Compound; Functional; Remark; Single-path rate of adatom descent at the step via the hopping mechanism at 25 °C [s⁻¹]; Single-path rate of adatom descent at the step via the hopping mechanism at 100 °C [s⁻¹]; Single-path rate of adatom descent at the step via the hopping mechanism at 250 °C [s⁻¹]; Single-path rate of adatom descent at the step via the hopping mechanism at 400 °C [s⁻¹]
Cu/Cu(111), single adatom at a B-type step with alternating Cu and Zn edge atoms; transition-state theory on PBEsol with r2SCAN+rVV10's prefactor; "the same calculation in r2SCAN+rVV10 missed its lab check on barriers; the added element's arrangement is assumed"; 150; 16000; 3.5e+06; 6.9e+07